Compound  Space group  System  Theory  Remark  V/N [Å^3/atom]
Pt1 S8 Zr3  R3̄m  biaxial ε_∥ = -2%, (112̄0) plane  PBE  -  22.1
Fe7 Mn1 Ni5 Pt1  P4mm  -  PBEsol  doubtful  11.2
Cd4 Mn1 Se5  R3m  P = 1 GPa  MACE-MPA-0 (machine-learned potential)  -  28.8
B1 Ga1 Sb2  P4̄m2  -  PBEsol  -  22.9